{"compound": "4H-SiC(0001), with one H on each top Si atom", "system": "etch step (*C)3SiH + HF(g) → (*C)3SiF + H2(g) (HF replacing H), 0.98 nm² cell", "method": "transition-state theory on r2SCAN+rVV10", "remark": "this method missed its lab check on barriers; on the hexagonally stacked one of this polytype's two terraces", "log10(r/s⁻¹) for barrier crossing per vacant site from the gas at 1 Torr and 25 °C": -18.8, "log10(r/s⁻¹) for barrier crossing per vacant site from the gas at 1 Torr and 250 °C": -9.3, "log10(r/s⁻¹) for barrier crossing per vacant site from the gas at 1 Torr and 600 °C": -4.2, "log base 10 of the per-second reaction rate constant of the adsorbed species at 25 °C": -12.0}
{"compound": "a-SiO2 with 4.1 F atoms/nm²", "system": "etch step (*O)SiF3 + CF4(g) → *OCF3 + SiF4(g) (CF4 breaking the last Si-O back bond; once the site has reacted with 1 HF), initial d(Si-F) = 1.56, 1.57, 1.57 Å and d(Si-O) = 1.61 Å at the reacting Si, 1.61 Å bond broken, cell area 1.45 nm²", "method": "transition-state theory on rev-vdW-DF2//r2SCAN+rVV10", "remark": "r2SCAN+rVV10 missed its lab check on barriers; one patch of a glass that a learned potential made; one site of one small amorphous model; the surface is metastable, as it has a lower form", "log10(r/s⁻¹) for barrier crossing per vacant site from the gas at 1 Torr and 25 °C": -47.7, "log10(r/s⁻¹) for barrier crossing per vacant site from the gas at 1 Torr and 250 °C": -26.6, "log10(r/s⁻¹) for barrier crossing per vacant site from the gas at 1 Torr and 600 °C": -15.2, "log base 10 of the per-second reaction rate constant of the adsorbed species at 25 °C": -38.9}
{"compound": "uncovered Cu(111) surface", "system": "etch step CCl4(g) → CCl3 (on 3 Cu) + Cl (on 3 Cu), where the CCl3 is held only through its Cl, with no bond from its C to the surface (CCl4 breaking its C-Cl bond), surface unit cell of 0.88 nm²", "method": "transition-state theory on rev-vdW-DF2//r2SCAN+rVV10", "remark": "not checked against measurements", "log10(rate/s⁻¹) per free site, from the gas at 1 Torr and 250 °C": 4.5, "log10(rate/s⁻¹) per free site, from the gas at 1 Torr and 600 °C": 3.9, "log10 of the kinetic constant in s⁻¹ for the adsorbed molecule passing over the barrier at 25 °C": 11.3, "log10 of the kinetic constant in s⁻¹ for the adsorbed molecule passing over the barrier at 250 °C": 11.9, "log10 of the kinetic constant in s⁻¹ for the adsorbed molecule passing over the barrier at 600 °C": 12.3}
{"compound": "H-terminated Si(001)-(2×1)", "system": "reaction SnH4(g) + H* → SnH3* + H2(g) (exchange with a surface group; the two bonds swap partners) at a surface Ge atom next to Si, surface cell area 2.36 nm²", "method": "transition-state theory on r2SCAN+rVV10", "remark": "not checked against measurements", "log10(rate/s⁻¹) per free site from the gas at 1 Torr, 400 °C": -9.5, "log10(rate/s⁻¹) per free site from the gas at 1 Torr, 600 °C": -6.5, "log10(rate/s⁻¹) per free site from the gas at 1 Torr, 800 °C": -4.6, "log10(rate/s⁻¹) per free site from the gas at 1 Torr, 1000 °C": -3.3, "log10[k(400 °C)/s⁻¹], starting from the adsorbed state": -1.2}
{"compound": "bare amorphous HfO2 surface", "system": "etch step *Hf + *OH + HBr(g) → *Hf-Br + H2O(g) (HBr turning OH into H2O; once the site has reacted with 1 HBr), surface unit cell of 1.19 nm²", "method": "transition-state theory on HSE06-D3(BJ)//r2SCAN+rVV10", "remark": "not checked against measurements; one patch of a glass that a learned potential made; the barrier may be largely the molecule's release from another site; the products lie above the transition state", "log10(rate/s⁻¹) per free site, from the gas at 1 Torr and 250 °C": -4.2, "log10(rate/s⁻¹) per free site, from the gas at 1 Torr and 600 °C": -1.4, "log10 of the kinetic constant in s⁻¹ for the adsorbed molecule passing over the barrier at 25 °C": -11.3, "log10 of the kinetic constant in s⁻¹ for the adsorbed molecule passing over the barrier at 250 °C": -1.0, "log10 of the kinetic constant in s⁻¹ for the adsorbed molecule passing over the barrier at 600 °C": 4.4}
{"compound": "F/NH-terminated β-Si3N4(0001) (6.0 F/nm², 6.0 NH/nm²)", "system": "etch step (*N)2(*NH)SiF + H2O(g) → (*N)2SiF(OH)···*NH2 (H2O adding across the Si-N back bond (to *NH)), 1.50 nm² supercell", "method": "transition-state theory on rev-vdW-DF2//r2SCAN+rVV10", "remark": "r2SCAN+rVV10 missed its lab check on barriers", "log10(r/s⁻¹) for barrier crossing per vacant site from the gas at 1 Torr and 25 °C": -17.9, "log10(r/s⁻¹) for barrier crossing per vacant site from the gas at 1 Torr and 250 °C": -9.5, "log10(r/s⁻¹) for barrier crossing per vacant site from the gas at 1 Torr and 600 °C": -4.9, "log base 10 of the per-second reaction rate constant of the adsorbed species at 25 °C": -14.2, "log base 10 of the per-second reaction rate constant of the adsorbed species at 250 °C": -3.5, "log base 10 of the per-second reaction rate constant of the adsorbed species at 600 °C": 2.2}
{"compound": "clean Si(001)-2×1", "system": "reaction H2O(g) → OH* + H* (dissociative adsorption) at the two atoms of one dimer (bare Si and bare Si), 2.36 nm² cell", "method": "transition-state theory on r2SCAN+rVV10", "remark": "this method missed its lab check on barriers", "log10(rate/s⁻¹) per free site from the gas at 1 Torr, 1000 °C": 4.8, "log10[k(400 °C)/s⁻¹], starting from the adsorbed state": 10.9, "log10[k(600 °C)/s⁻¹], starting from the adsorbed state": 11.3, "log10[k(800 °C)/s⁻¹], starting from the adsorbed state": 11.6, "log10[k(1000 °C)/s⁻¹], starting from the adsorbed state": 11.7}
{"compound": "amorphous Ta2O5 with 4.7×10¹⁴ OH/cm²", "system": "reaction O-Hf(C5H5)(NMe2)2* + H2O → O-Hf(C5H5)(NMe2)(OH)* + HNMe2 (co-reactant's ligand exchange; following O-H* + HfCp(NMe2)3 → O-Hf(C5H5)(NMe2)2* + HNMe2; the grafted Hf is bonded to one O of the surface), surface cell area 1.27 nm²", "method": "transition-state theory on rev-vdW-DF2//r2SCAN+rVV10", "remark": "r2SCAN+rVV10 missed its lab check on barriers; a higher saddle may lie on the way; a lower path may exist; one patch of a glass that a learned potential made; the barrier may be largely the molecule's release from another site; the products lie above the transition state", "log10(rate/s⁻¹) per free site from the gas at 1 Torr, 100 °C": 3.5, "log10(rate/s⁻¹) per free site from the gas at 1 Torr, 200 °C": 3.1, "log10(rate/s⁻¹) per free site from the gas at 1 Torr, 300 °C": 2.8, "log10(rate/s⁻¹) per free site from the gas at 1 Torr, 400 °C": 2.6, "log10[k(100 °C)/s⁻¹], starting from the adsorbed state": 6.3, "log10[k(200 °C)/s⁻¹], starting from the adsorbed state": 7.6}
{"compound": "otherwise H-terminated Ge(110)", "system": "reaction AsH3(g) → AsH2* + H* (dissociative adsorption) at two bonded surface atoms (bare Ge and bare Ge), surface cell area 1.36 nm²", "method": "transition-state theory on RPBE//r2SCAN+rVV10", "remark": "r2SCAN+rVV10 missed its lab check on barriers", "log10(rate/s⁻¹) per free site from the gas at 1 Torr, 300 °C": -4.0, "log10(rate/s⁻¹) per free site from the gas at 1 Torr, 400 °C": -3.0, "log10(rate/s⁻¹) per free site from the gas at 1 Torr, 500 °C": -2.3}
{"compound": "H:In0.5Ga0.5P(001)-2×2", "system": "reaction Al(CH3)3(g) + H* → Al(CH3)2* + CH4(g) (exchange with a surface group; the molecule's C atom bonds to the surface group's H atom, and the rest of the molecule stays on the surface) at a surface P atom, a single H on every dimer, surface cell of 1.28 nm²", "method": "transition-state theory on rev-vdW-DF2//r2SCAN+rVV10", "remark": "not checked against measurements; one random arrangement of the alloy", "log10(rate/s⁻¹) per free site from the gas at 1 Torr, 400 °C": 1.8, "log10(rate/s⁻¹) per free site from the gas at 1 Torr, 550 °C": 1.7, "log10(rate/s⁻¹) per free site from the gas at 1 Torr, 700 °C": 1.6, "log10[k(400 °C)/s⁻¹], starting from the adsorbed state": 7.5, "log10[k(550 °C)/s⁻¹], starting from the adsorbed state": 8.6, "log10[k(700 °C)/s⁻¹], starting from the adsorbed state": 9.3}
{"compound": "bare amorphous InGaZnO4", "system": "etch step CHF3(g) → CHF2 (on 1 O) + F (on 1 Ga) (CHF3 breaking its C-F bond), 1.16 nm² cell", "method": "transition-state theory on rev-vdW-DF2//r2SCAN+rVV10", "remark": "not checked against measurements; a lower path may exist; one patch of a glass that a learned potential made", "log10(rate/s⁻¹) per free site, from the gas at 1 Torr and 25 °C": -20.1, "log10(rate/s⁻¹) per free site, from the gas at 1 Torr and 250 °C": -10.4, "log10(rate/s⁻¹) per free site, from the gas at 1 Torr and 600 °C": -5.0, "log10 of the kinetic constant in s⁻¹ for the adsorbed molecule passing over the barrier at 25 °C": -17.7, "log10 of the kinetic constant in s⁻¹ for the adsorbed molecule passing over the barrier at 250 °C": -4.6, "log10 of the kinetic constant in s⁻¹ for the adsorbed molecule passing over the barrier at 600 °C": 2.5}
{"compound": "α-AlF3(01-12) at the hexacoordinated surface site", "system": "ligand transfer F* + SiCl4 → Cl* + SiFCl3, which hands Cl to a top Al atom (originally bonded to 6 F; already with 1 Cl in place of as many F), surface unit cell of 1.92 nm²", "method": "transition-state theory on ωB97M-V//r2SCAN+rVV10", "remark": "r2SCAN+rVV10 missed its lab check on barriers; the products lie above the transition state", "log10(rate/s⁻¹) per free site, from the gas at 1 Torr and 150 °C": -13.8, "log10(rate/s⁻¹) per free site, from the gas at 1 Torr and 250 °C": -11.0, "log10(rate/s⁻¹) per free site, from the gas at 1 Torr and 350 °C": -9.1, "log10 of the kinetic constant in s⁻¹ for the adsorbed molecule passing over the barrier at 150 °C": -9.2, "log10 of the kinetic constant in s⁻¹ for the adsorbed molecule passing over the barrier at 250 °C": -5.2, "log10 of the kinetic constant in s⁻¹ for the adsorbed molecule passing over the barrier at 350 °C": -2.4}
{"compound": "(10-10)-oriented AlN functionalized with a single NH2 at every surface Al site and a single H at every surface N site", "system": "reaction N-AlMe2* + H → N-AlMe(CH2)* + H2 (hydrogen abstraction by a radical; following N-H* + AlMe3 → N-AlMe2* + CH4; the grafted Al is bonded to one N and one NH2 of the surface), 0.93 nm² surface cell", "method": "transition-state theory on RPBE//r2SCAN+rVV10", "remark": "not checked against measurements", "log10(r/s⁻¹) per free site from the gas at 1 Torr and 100 °C": 3.8, "log10(r/s⁻¹) per free site from the gas at 1 Torr and 200 °C": 4.1, "log10(r/s⁻¹) per free site from the gas at 1 Torr and 300 °C": 4.3, "log10(r/s⁻¹) per free site from the gas at 1 Torr and 400 °C": 4.4}
{"compound": "clean GaAs(001)-c(4×4)β", "system": "reaction AsH3(g) → AsH2* + H* (dissociative adsorption) at the two atoms of one dimer (bare As and bare As), the dimer is the middle one of its block, 1.28 nm² cell", "method": "transition-state theory on r2SCAN+rVV10", "remark": "this method missed its lab check on barriers", "log10(rate/s⁻¹) per free site from the gas at 1 Torr, 400 °C": -7.5, "log10(rate/s⁻¹) per free site from the gas at 1 Torr, 550 °C": -5.5, "log10(rate/s⁻¹) per free site from the gas at 1 Torr, 700 °C": -4.1, "log10[k(400 °C)/s⁻¹], starting from the adsorbed state": 0.2, "log10[k(550 °C)/s⁻¹], starting from the adsorbed state": 2.4}
{"compound": "Pt(111), with a quarter layer of O in fcc hollows (2×2)", "system": "etch step *Pt + *OH + HF(g) → *Pt-F + H2O(g) (HF turning OH into H2O; once the site has reacted with 1 HF), surface unit cell of 1.07 nm²", "method": "transition-state theory on RPBE//r2SCAN+rVV10", "remark": "not checked against measurements; a lower path may exist; its electronic state is in doubt; the products lie above the transition state", "log10(rate/s⁻¹) per free site, from the gas at 1 Torr and 600 °C": 2.8}
{"compound": "H:InP(001)-2×2", "system": "reaction In(CH3)3(g) + H* → In(CH3)2* + CH4(g) (exchange with a surface group; the molecule's C atom bonds to the surface group's H atom, and the rest of the molecule stays on the surface) at a surface P atom, a single H on every dimer, surface cell of 1.39 nm²", "method": "transition-state theory on rev-vdW-DF2//r2SCAN+rVV10", "remark": "not checked against measurements", "log10(rate/s⁻¹) per free site from the gas at 1 Torr, 400 °C": -0.7, "log10(rate/s⁻¹) per free site from the gas at 1 Torr, 550 °C": -0.5, "log10(rate/s⁻¹) per free site from the gas at 1 Torr, 700 °C": -0.4, "log10[k(400 °C)/s⁻¹], starting from the adsorbed state": 5.6, "log10[k(550 °C)/s⁻¹], starting from the adsorbed state": 6.8, "log10[k(700 °C)/s⁻¹], starting from the adsorbed state": 7.6}